{"formula": "Ga2Al2GeO8", "sg": "C2/m", "xc": "r²SCAN", "effective mass of electrons [m_0]": 0.37}
{"formula": "Ca₂ScVO₆", "sg": "No. 14", "xc": "r²SCAN", "effective mass of electrons [m_0]": 1.30}